Simulation summary

amorphous InGaZnO4 of low density (5.53 g/cm³), O atom (bonded to 1 In, 1 Ga and 2 Zn; 2.91 Å from the defect) at an O vacancy holding one H (charge +1; as H on metal; the missing O was bonded to 1 Ga and 2 Zn; nearest metals Ga at 1.7 Å, Zn at 1.8 Å, Zn at 2.4 Å, Zn at 3.3 Å and Zn at 3.4 Å)
functional: LAK on r2SCAN geometries
remark: such values missed their lab check; a learned potential made the glass
quadrupole coupling C_Q of ¹⁷O: 2.48 MHz

amorphous Ga2O3, O atom (bonded to 3 Ga at 1.84 to 2.00 Å), defect-free, quenched sample 4
functional: LAK on r2SCAN geometries
remark: such values missed their lab check; a learned potential made the glass
quadrupole coupling C_Q of ¹⁷O: 5.04 MHz

In-Ga-Zn oxide (amorphous, 1:2:1 metal atomic ratio), O atom (bonded to 1 In, 1 Ga and 2 Zn; 3.18 Å from the defect) at an O vacancy holding two H (charge +2; as one H on metal and a hydroxyl; the missing O was bonded to 1 In, 2 Ga and 1 Zn; nearest metals Zn at 1.8 Å, In at 2.0 Å, Ga at 2.4 Å, Ga at 2.8 Å and Ga at 3.2 Å)
functional: HSE06 on r2SCAN geometries
remark: such values missed their lab check; a learned potential made the glass; includes a lasting rearrangement of the glass
quadrupole coupling C_Q of ¹⁷O: 2.76 MHz

In-Ga-Zn oxide (amorphous, 2:3:1 metal atomic ratio), O atom (bonded to 1 Ga and 3 Zn at 1.88 to 2.11 Å), quenched sample no. 1, free of defects
functional: r2SCAN with semicore states
remark: such values missed their lab check; a learned potential made the glass
quadrupole coupling C_Q of ¹⁷O: -2.14 MHz

In-Ga-Zn oxide (amorphous, 4:2:3 metal atomic ratio), O atom (bonded to 2 In and 2 Ga at 1.84 to 2.41 Å), quenched sample no. 6, free of defects
functional: r2SCAN
remark: such values missed their lab check; a learned potential made the glass
quadrupole coupling C_Q of ¹⁷O: 2.46 MHz
field-gradient asymmetry η: 0.69